compound, space group, case, functional, remark, result
PtGe3, Cmcm, -, DFT (r2SCAN), -, cell volume per atom 18.3 Å^3/atom
Sr2MnOS3, P1, -, DFT (r2SCAN), -, maximum local moment m_max 4.18 μB; volume magnetization μ0M 0.00 T; energy of the lowest non-ferromagnetic order relative to the ferromagnetic state -142 meV per magnetic atom
HgGa2SnAs4, I-4, (110) surface plane, r2SCAN+rVV10, -, surface energy γ 0.74 J/m²
CaNbV2N5, Cmcm, -, DFT (r2SCAN), -, net spin moment 0.15 Bohr magnetons per atom
SiI4, I-42m, -, DFT (r2SCAN), -, G-modulus 2 GPa; Young's modulus 6 GPa
V3Se5, P-1, -, r2SCAN+rVV10, -, mass per unit volume 5.67 g cm⁻³; signed distance to the hull of all other phases (positive above) 6 meV/atom; crystal binding energy relative to isolated atoms 4.50 eV atom⁻¹; electronic density of states at the Fermi level N(EF) 0.10 per eV per atom
Fe3CoB2, Fmm2, -, r2SCAN+rVV10, -, maximum local moment m_max 2.54 μB; volume magnetization μ0M 1.82 T; Fermi-level spin polarization magnitude 59 %; energy of the lowest non-ferromagnetic order relative to the ferromagnetic state 132 meV per magnetic atom
SrYAlTiO6, P21, -, DFT (r2SCAN), -, mass per unit volume 5.22 g cm⁻³; signed distance to the hull of all other phases (positive above) 26 meV/atom; crystal binding energy relative to isolated atoms 6.64 eV atom⁻¹
CaCr2Te4, Fd-3m, -, r2SCAN+rVV10, -, mass per unit volume 5.10 g cm⁻³; signed distance to the hull of all other phases (positive above) 169 meV/atom; crystal binding energy relative to isolated atoms 3.52 eV atom⁻¹
HfTi3O5, P1, -, r2SCAN+U, -, formation energy -2.91 eV atom⁻¹
Mn4Rh3Pt, P4/mmm, -, DFT (r2SCAN), -, G-modulus 86 GPa; Young's modulus 222 GPa
LaAl4Si3, Cmcm, -, DFT (r2SCAN), -, cell volume per atom 19.2 Å^3/atom
TaFeSi, Pnma, -, DFT (PBEsol), -, formation energy -0.69 eV atom⁻¹
TiTa3S6, P6322, -, r2SCAN+rVV10, the magnetic order is undecided, net spin moment 0.10 Bohr magnetons per atom
cubic lead titanate, Pm-3m, (100) surface plane, DFT (r2SCAN), -, surface energy γ 0.76 J/m²
Ba2Sc2Se5, C2/m, -, DFT (r2SCAN), -, formation energy -2.10 eV atom⁻¹
KFeB3As, I4/mmm, -, DFT (r2SCAN), -, formation energy -0.18 eV atom⁻¹
Mn2RhPt, Pmmm, (102) surface plane, DFT (r2SCAN), -, WF 4.55 eV
(NH4)5KTa6Cl20, Cm, (010) surface plane, DFT (r2SCAN), -, surface energy γ 0.11 J/m²
BaV6O16, P-1, -, r2SCAN+U, -, formation energy -2.44 eV atom⁻¹
CoSnSi2, Pmmn, -, DFT (r2SCAN), -, formation energy -0.22 eV atom⁻¹
Ti2RhCu2Ge2Si2, P4/nmm, -, DFT (r2SCAN), -, mass per unit volume 6.70 g cm⁻³; signed distance to the hull of all other phases (positive above) 70 meV/atom; crystal binding energy relative to isolated atoms 4.88 eV atom⁻¹; electronic density of states at the Fermi level N(EF) 0.39 per eV per atom
AuTaO4, P-1, -, DFT (r2SCAN), -, formation energy -1.76 eV atom⁻¹
RuCuZn2, Cmcm, -, DFT (r2SCAN), -, B0 169 GPa